Task: estimate the HISS result for an O vacancy near the interface of HfO2/SiO2 on Si(001) (model 2) (2.6 Å into the amorphous SiO2 from interface 1, the upper (001) face of Si against SiO2, total charge 0, reaction: Si-Si + H2O → Si-OH + H-Si) (remark: one path at one site in one model; may include a change elsewhere in the stack; not checked against measurements).
Answer: formation energy of the initial state from the neutral site and gas-phase H2O -0.11 eV, transition-state energy relative to the isolated neutral site and gas-phase H2O 0.85 eV and EFS − E(site⁰) − E(H2O, gas) -2.80 eV

Q: What does r2SCAN+rVV10 give for O vacancy near the amorphous La2O3/amorphous SiO2 interface (5.9 Å into the amorphous SiO2 from interface 1, total charge 0, reaction: Si-Si + H2O → Si-OH + H-Si) (remark: one path at one site in one model; not checked against measurements)?
A: The formation energy of the initial state from the neutral site and gas-phase H2O is -0.58 eV, the transition-state energy relative to the isolated neutral site and gas-phase H2O is 0.52 eV and the EFS − E(site⁰) − E(H2O, gas) is -1.83 eV.